Formula & Symmetry & Functional & Remark & Magnetization M [μB per atom] \\
\hline
TiCuSb & Cmcm, #63 & r²SCAN & - & 0.0 \\
HfS2 (hafnium disulfide) & P63mc, #186 & r2SCAN+rVV10 & - & 0.0 \\
CsCdAuS2 & Cmme, #67 & PBE & - & 0.0 \\
PmSI & Pmmn, #59 & rev-vdW-DF2 & 4f moments left out & 0.0 \\
GdBi3O4Cl4 & Pmm2, #25 & r2SCAN+rVV10 & - & 0.0 \\
Ce4U3O12 & P-3m1 & r2SCAN+U & the magnetic order is undecided & 0.5 \\
Mn2GeRuO6 & R3, #146 & r2SCAN+U & - & 0.8 \\
P2O5 & C2 & r2SCAN+rVV10 & - & 0.0 \\
Cs2SrH4 & I4/mmm, #139 & r²SCAN & - & 0.0 \\
Cu2Mg3S4 & P-43m, #215 & r²SCAN & - & 0.0 \\
Zr10Pb3Bi3 & P-62m, #189 & r²SCAN & - & 0.0 \\
PbIF (lead fluoroiodide) & Pnma, #62 & r²SCAN & - & 0.0 \\